CCSD(T) with measured sublimation enthalpies run on reaction IrCp(CO)2(g) + 11/8 O2(g) → Ir(s) + 3/4 CpH(g) + 5/4 CO2(g) + 2 CO(g) + 1/4 H2O(g) finished: reaction enthalpy ΔH at T = 298 K = -5.15 eV
ωB97M-V with measured sublimation enthalpies and rev-vdW-DF2's formation energy of the solid run on reaction Nb(CH3O)5(g) + 2 SiH3N(CH3)2(g) → NbSi2(s) + 2 CH3NCH2(g) + 5 CO(g) + 23/2 H2(g) (remark: this method missed its lab check) finished: reaction enthalpy ΔH at T = 298 K = 8.55 eV
ωB97M(2) with measured sublimation enthalpies and rev-vdW-DF2's formation energy of the solid run on the reaction Ir(C2H4)2Cp(g) + 1/2 [Al(N(CH3)2)3]2(g) → IrAl(s) + 2/3 CpH(g) + 3 CH3NCH2(g) + 8/3 C2H4(g) + 1/3 CH4(g) (remark: the same calculation in ωB97M-V missed its lab check) finished: reaction enthalpy ΔH at T = 298 K = 3.91 eV
ωB97M(2) with measured sublimation enthalpies run on conversion of WF6(g) + 3 H2(g) into elemental W(s) + 6 HF(g) (remark: the same calculation in ωB97M-V missed its lab check) finished: reaction enthalpy ΔH at T = 298 K = 2.20 eV
ωB97M-V with measured sublimation enthalpies and rev-vdW-DF2's formation energy of the solid run on reaction Ni(iPr-dad)2(g) + 2 SiH2Cl2(g) → NiSi(s) + SiCl2(g) + 2 CH3CN(g) + 5 C2H2(g) + 2 HCN(g) + 8 H2(g) + 2 HCl(g), iPr-dad: 1,4-diisopropyl-1,4-diazabutadiene (remark: this method missed its lab check) finished: reaction enthalpy ΔH at T = 298 K = 18.54 eV
CCSD(T) with measured sublimation enthalpies run on gas-to-solid reaction forming one Ru(s) from RuF5(g) and 5/6 (CH3)2NNH2(g), with 5/3 HCN(g) and 5 HF(g) as by-products finished: reaction enthalpy ΔH at T = 298 K = -4.58 eV
ωB97M-V with measured sublimation enthalpies and rev-vdW-DF2's formation energy of the solid run on reaction 1/2 [Cu(iPr-amd)]2(g) + 2 Al(C2H5)3(g) → CuAl(s) + Al(iPr-amd)(C2H5)2(g) + 4 C2H4(g) + 2 H2(g), iPr-amd: N,N'-diisopropylacetamidinate (remark: this method missed its lab check) finished: reaction enthalpy ΔH at T = 298 K = 0.78 eV
ωB97M(2) with measured sublimation enthalpies and rev-vdW-DF2's formation energy of the solid run on reaction 1/2 [Cu(iPr-amd)]2(g) + 3 Al(CH3)3(g) + 7/2 H2(g) → CuAl2(s) + Al(iPr-amd)(CH3)2(g) + 7 CH4(g), iPr-amd: N,N'-diisopropylacetamidinate (remark: the same calculation in ωB97M-V missed its lab check) finished: reaction enthalpy ΔH at T = 298 K = -6.24 eV